- Cu4Ga3 (#148): r²SCAN field gradient Vzz (Ga) -2.23 ×10²¹ V/m², field gradient's asymmetry (Ga) 0.82, quadrupole coupling size (Ga) 9.23 MHz, highest NQR line (Ga) 5.11 MHz